First-principles data

DFT-HSE06 run on beta-Ga2O3 [C2/m], aluminum-lithium pair (Al_Ga–Li_Ga), charge -1, spin 1/2, on the Ga site with 4 O at a mean 1.84 Å and the Ga site with 6 O at a mean 2.00 Å, about C1 symmetry, nucleus: Ga with 4 O at 1.83 to 1.86 Å, 4.27 Å from the atom with the most spin (remark: the isotropic part lacks core polarization) finished: ⁶⁹Ga isotropic hyperfine coupling = -3.60 MHz, anisotropic part (A∥ − a_iso)/2 of the ⁶⁹Ga hyperfine interaction = 0.23 MHz
DD-PBE0 on HSE06 geometries run on wurtzite GaN [P6_3mc], iron-tin pair (Fe_Ga–Sn_Ga), charge 0, spin 2, about Cs symmetry, nucleus: Ga with 4 N at 1.92 to 1.96 Å, 3.08 Å from the atom with the most spin, mean of 2 alike (remark: the isotropic part lacks core polarization) finished: ⁶⁹Ga isotropic hyperfine coupling = 7.82 MHz, anisotropic part (A∥ − a_iso)/2 of the ⁶⁹Ga hyperfine interaction = 0.71 MHz